crystal & symmetry & case & functional & remark & result \\
\hline
bare ZrO₂(001) (monoclinic, rearranged, 5.6 O replaced per nm², 2 F added per O removed) & - & reaction O(surface) + 2 HF(g) → 2 F(surface) + H2O(g), 1.07 nm² cell & rev-vdW-DF2//r²SCAN+rVV10 & not checked against measurements & mean reaction energy (from zero up to this coverage) -2.15 eV; mean reaction energy (from 2.8 per nm² up to this coverage) -1.77 eV \\
one Pd atom replacing one Si atom 4.5 Å under the Si-terminated (111) face of CoSi₂ & - & - & rev-vdW-DF2 & this method missed its lab check on pure metals; the thin clean slab is slightly more stable with its upper planes slid & substitution energy (Pd taken from solid Pd, Si returned to solid Si) 0.76 eV; segregation energy (from the like site 6.1 Å deep, negative if this site is favored) -0.01 eV \\
SiCH₃ adsorbate on the Si termination of NiSi₂(111) with an existing CH₃ adlayer (5.2 CH₃ nm⁻²) & - & 1.15 nm² cell & optB88-vdW//rev-vdW-DF2 & the same calculation in rev-vdW-DF2 missed its lab check on clean surfaces & formation energy (against CH4(g), SiH4(g) and H2(g)) 0.28 eV; change in adsorption energy from the clean surface (positive if weaker) 0.12 eV \\
free-standing (0001) film of hexagonal La₂O₃, space group P-3m1, 6 cation layers thick & - & indexed on a 3.9 × 3.9 × 6.1 Å cell, 2×2 cell, bare, doped with 1 Y for La per 53 Å² cell, dopants in the outermost cation layer & r²SCAN+rVV10 & not checked against measurements & mean change on doping in the bond vectors of cation layer 1 (counted from the face near the dopants) 0.19 Å; mean change on doping in the bond vectors of cation layer 2 (counted from the face near the dopants) 0.14 Å; mean change on doping in the bond vectors of cation layer 3 (counted from the face near the dopants) 0.05 Å; mean change on doping in the bond vectors of cation layer 4 (counted from the face near the dopants) 0.03 Å; mean change on doping in the bond vectors of cation layer 5 (counted from the face near the dopants) 0.02 Å; mean change on doping in the bond vectors of cation layer 6 (counted from the face near the dopants) 0.02 Å \\
elementary step chd* → cyclo[CH₂CHCHCHCHCH]* + H* on Mo(110) with coadsorbed N(CH₃)₂ at 3.6 per nm² & - & 1.12 nm² cell, chd: 1,3-cyclohexadiene & optB88-vdW//rev-vdW-DF2 & the same calculation in rev-vdW-DF2 missed its lab check on clean surfaces' barriers; the layer rearranges into a higher form than its reference, and a lower one may exist & activation barrier from the adsorbed reactant 0.31 eV; energy of the transition state less that on the clean surface, both relative to the gas 1.40 eV \\
sinoite (disilicon dinitride oxide) & - & (Al(Si)–O(N)) defect complex, charge -1, spin 1/2, about C1 symmetry, nucleus: N with 3 Si at 1.73 to 1.74 Å, 2.73 Å from the atom with the most spin & DD-PBE0 on HSE06 geometries & this charge is never the stable one & isotropic ¹⁴N hyperfine coupling a 7.85 MHz; axial ¹⁴N hyperfine coupling b (A∥ = a + 2b) 2.24 MHz; quadrupole coupling eQVzz/h of ¹⁴N -2.13 MHz; net spin on the atom (in its Voronoi cell) 0.052 electrons \\
amorphous In-Ga-Zn oxide (In:Ga:Zn = 1:3:6) & - & Zn atom (bonded to 4 O; 3.69 Å from the defect) at an O vacancy holding one H (charge +1; as H on metal; the missing O was bonded to 1 In, 1 Ga and 2 Zn; nearest metals Zn at 1.9 Å, Zn at 2.0 Å, Ga at 2.4 Å, In at 2.4 Å and Zn at 2.9 Å) & HSE06 on r²SCAN geometries & such values missed their lab check; a learned potential made the glass & quadrupole coupling C_Q of ⁶⁷Zn 20.3 MHz \\
zinc-blende cadmium telluride & F4̄3m, no. 216 & Bi(Cd), in the growth that favours it most, with chemical potentials relative to the elements of 0 eV for Bi and -0.59 eV for Cd & r²SCAN+rVV10 with HSE06 band edges & not checked against measurements & formation energy with Fermi level at valence band top (charge +1) 0.06 eV; formation energy with Fermi level at valence band top (charge -1) 3.27 eV; formation energy with Fermi level in mid gap 0.84 eV \\
interstitial O defect in the near-interface region of an Al₂O₃/4H-SiC(0001) stack & - & 0.4 Å into the amorphous Al2O3 from interface 2, the C face, (000-1), of 4H-SiC against Al2O3, bonded to 3 Si at charge +2, bonded to 2 Al + 1 C at charge -2 & HSE06 & one site in one model; the defect moves or rebonds away from this site & net spin moment (charge state -2) 0.00 μB; length of the O atom's shortest bond, to C (charge state -2) 1.458 Å; intrinsic atomic orbital (IAO) charge of the O atom (charge state -2) -0.64 e \\
diffusion of the interstitial N along the (101) twin boundary in C54 TiSi2 & - & with a the shortest axis and c the longest & PBEsol & not checked against measurements & segregation energy from the same defect in bulk TiSi2 (negative if bound) -0.57 eV \\
rock salt GaN with Li on 16.7% of the cation sites and Ta on 16.7% of the cation sites & - & stress-free, one quasi-random Ga32Li8Ta8N48 cell & r²SCAN+rVV10 & - & effective coordination number of N 5.6; mean bond length of N 2.109 Å \\
Pt_n cluster (n = 6) adsorbed on a 1T-phase PtSe₂ monolayer & - & unreacted with the surface & r²SCAN+rVV10 & this method missed its lab check; rests on an intact structure that is metastable against reacting with the surface & energy of the heaped or upright form less the flat-lying form -0.59 eV \\
short-circuited metal-insulator-metal stack (metal: Pt(111), insulator: wurtzite AlN(0001)) & - & 8 cation planes thick, fcc Pt strained to fit the film, abrupt single-domain model, with 1/3 N removed and 1/3 O added for each outermost cation at its top interface, at the top electrode & LDA on r²SCAN+rVV10 geometries & the same calculation in r2SCAN+rVV10 missed its lab check; an electrode reconstructed; includes any change in the interface's bonding & change in the electron barrier on polarization switching (pointing away from the electrode minus toward it) 0.68 eV \\
bilayer of GaSe-type GaInSe2 (Se-Ga-In-Se from the bottom) on GaSe-type GaInSe2 (Se-In-Ga-Se from the bottom) in AbbA BaaB stacking & - & sites lettered from the bottom, anions in capitals & optB86b-vdW & not checked against measurements; sensitive to the choice of valence shells & interlayer spacing between the facing atomic planes 3.191 Å \\
Si diffusion along the Σ5 (310)[001] symmetric tilt grain boundary in bcc W & - & - & RPBE & the same calculation in r2SCAN missed its lab check & migration barrier of the Si interstitial or interstitialcy (along [001]) 2.33 eV; migration barrier of the Si interstitial or interstitialcy (along [1-30]) 2.33 eV \\
bixbyite indium oxide & Ia3̄, no. 206 & Te(O), net spin 1 μB at charge +1 and 0 μB at charge 0 & HSE06 & one charge is never the lowest (negative U); such barriers missed their lab check, and real ones can be far lower & classical capture barrier from the configuration-coordinate curves (electron capture at charge +1) 0.06 eV; Marcus capture barrier (electron capture at charge +1) 0.05 eV \\
amorphous mixed oxide of indium, gallium and zinc in the atomic proportions 1:1:2 & - & O atom (bonded to 1 In and 2 Ga at 1.88 to 2.16 Å), defect-free, quenched sample 8 & r²SCAN with semicore states & such values missed their lab check; a learned potential made the glass & quadrupole coupling C_Q of ¹⁷O 6.51 MHz \\
clean TiN(100) surface & - & N atom (bonded to 2 C and Sn; N-C 1.44 to 1.45 Å, N-Sn 2.03 Å; one of 2 alike) of intact adsorbed Sn(NMe2)4, coverage 0.86 per nm² & RPBE ΔSCF on r²SCAN+rVV10 geometries & not checked against measurements; at best metastable, as a reacted form is lower; the hole is probably overscreened in this small cell & core-level N 1s binding-energy shift (relative to N bonded to 2 C and Sn in gaseous Sn(NMe2)4, after adding the adsorbate-free surface's work function) -1.58 eV \\
substrate-free HfO₂ film 8 cation layers thick, cut parallel to the (201) plane of the antipolar Pbca crystal & - & indexed on a 10.0 × 5.2 × 5.0 Å cell, with 3 H2O taken up on each face per 74 Å² cell & one-shot HSE06 on r²SCAN+rVV10 orbitals and geometries & not checked against measurements & energy relative to the bulk monoclinic (P21/c) phase and free H2O at 0 K 198.5 meV per cation; energy of the crystal that it was cut from relative to the bulk monoclinic (P21/c) phase 56.9 meV per cation \\
dimerized Ge(100)-(2×1) with one terminal Ge-H bond per dimer atom & - & etch step F2(g) → F (on a further Ge and a further Ge) + F (on the site's neighbour Ge), with the surface's Ge-Ge parted (the first reaction of F2 near the Ge-Ge back bond of (*Ge)2(*GeH)GeF), 1.28 nm² cell & r²SCAN+rVV10 & its k-points omit Γ, so the gap may be too wide & theoretical gap of the thin slab with its surface states (before the step) 1.39 eV; theoretical gap of the thin slab with its surface states (with the products adsorbed) 1.12 eV \\
hydroxylated α-Al2O3(0001), with 15.3 bridging OH per nm² & - & band of the skeletal bend at C bonded to O and Ru (mixed with the skeletal bend at Ru bonded to six C and O; the 2nd highest in wavenumber of 3 such; 2 modes per cell) at the reacting site after the step Ru(dmbd)(CO)3 → Ru(dmbd)(CO)2* + CO (dmbd = 2,3-dimethylbutadiene), 1.4 nm² cell & r²SCAN+rVV10 & such values missed their lab check in r2SCAN+rVV10; the product may have lower forms; less sure, as it couples to atoms that were held & harmonic wavenumber of the band's lowest mode 496 cm-1; harmonic wavenumber of the band's highest mode 521 cm-1 \\
the aqueous equilibrium [Ce(H2O)8]³⁺ + C5H7NO4²⁻ ⇌ [Ce(C5H7NO4)(H2O)5]⁺ + 3 H2O & - & ligand, in any protonation state: L-glutamate & PBE0-D3(BJ)/SMD//B3LYP-D4 with no outer waters & the same calculation in ωB97M-V/SMD missed its lab check; the method's mean absolute error on like measurements is 10.0 log units & log10 of the binding constant at 25 °C 19.4 \\
gas-phase ion-pair formation e⁻ + GeCl2(OiPr) → GeCl2⁻ + OiPr⁺ (rearranged) + e⁻ & - & - & CCSD(T)//ωB97X-D3(BJ) & not checked against measurements & thermochemical threshold energy at 0 K 6.10 eV \\
Si(111), with one H on each top Si atom & - & band of the Hf-N stretch of N bonded to two C and Hf (mixed with the rock of CH3 bonded to C; 2 modes per cell) at the reacting site after the step Si-H* + Hf(NEtMe)4 → Si-Hf(NEtMe)3* + HNEtMe, 1.2 nm² cell & rev-vdW-DF2 & the product may have lower forms & harmonic wavenumber (intensity-weighted mean) 567 cm-1 \\
zinc-blende indium phosphide & - & Pᵢ, net spin 1 μB at charge 0 and 0 μB at charge -1 & r²SCAN + one-dimensional multiphonon theory with HSE06 coupling & one charge would lose its carrier to a band; such values missed their lab check badly, and real capture can be far faster & direct multiphonon capture cross-section at 300 K (electron capture at charge 0) 4.6e-18 cm² \\
gaseous MgCp(NEt2) & - & name: (cyclopentadienyl)(diethylamido)magnesium & PBE0-D3(BJ)//ωB97X-D3(BJ) & not checked against measurements & vertical ionization energy 6.83 eV; adiabatic ionization energy 6.60 eV \\
hydroxylated wurtzite ZnO(10-10), with 3.0 terminal OH, 3.0 bridging OH and 3.0 H2O per nm² & - & C atom (in C2H5S; bonded to 3 H and C) of reacted EtSH (split into C2H5S (on Zn) and H2O (with OH from the slab, with no bond to the surface)), coverage 0.75 per nm² & r²SCAN on r²SCAN+rVV10 geometries & other products may be lower & Bader charge of C (ground state) 0.06 e; Bader charge of C (with the core hole, counting its charge) -1.09 e; adsorbate's gain of Bader electrons with the core hole (which overstates the charge transfer) 0.14 \\
platinum dialuminide & Fm3̄m, no. 225 & S trapped at a vacancy of Al, S next to 4 Pt and 6 Al & r²SCAN & rough, from a coarse k-mesh & relaxation volume 0.8 Å³ \\
bare GaN(10-10) & - & surface Ga atom (bonded to 3 N, and to N of the adsorbate; level with the adsorbate-free surface's top heavy atom) beside reacted SiH3(NiPr2) (split into C6H16NSi (on Ga and N) and H (on Ga)), coverage 1.01 per nm² & r²SCAN on r²SCAN+rVV10 geometries & other products may be lower & Bader charge of Ga (ground state) 1.58 e; Bader charge of Ga (with the core hole, counting its charge) 1.86 e \\
Si-site vacancy in the interface region of SiO₂ on a 4H-SiC(112̄0) substrate & - & 3.8 Å into the 4H-SiC from interface 1, at a site bonded to 4 C & HSE06 & one site in one model & net spin moment (charge state -3) 1 μB; shortest distance across the vacancy, C-C (charge state -3) 3.31 Å; largest Hirshfeld spin of one atom, on C (charge state -3) 0.55 μB \\
a-Hf₂Si₂O₅N₂ & - & reaction Si-O + NH3 → Si-NH2 + H-O of one molecule with one Si-O bond, at one 1.6 Å bond picked as typical, with the attacked Si bonded to 2 O and 2 N, and the leaving O to 1 Si and 2 Hf at angles of 94° and 154° to the bond & r²SCAN on r²SCAN+rVV10 geometries & the same calculation in r2SCAN+rVV10 missed its lab check on reaction energies; a learned potential made the glass; other bonds change too; the search is unsure in glasses with a metal & reaction energy (from the free gas and the empty glass, negative if favourable) 1.17 eV \\
bond cleavage in adsorbed CH₃C(CH₂)CH₃ yielding CH₃C(CH)CH₃* + H* on the Mo/Si termination of tetragonal MoSi₂(110) & - & - & r²SCAN+rVV10//rev-vdW-DF2 & the same calculation in rev-vdW-DF2 missed its lab check & activation barrier from the adsorbed reactant 0.67 eV; energy of the transition state relative to the gas-phase reactant -0.63 eV \\